Simulation summary

## CaSn2Sb (P4/mmm)
r2SCAN results
lattice constant a: 4.640 Å
lattice constant c: 5.026 Å

## monoclinic Mo5S6Se4 (Cm, no. 8), 2D sheet, 2 layers thick
vdW-DF3-opt1 results
ionization potential: 5.5 eV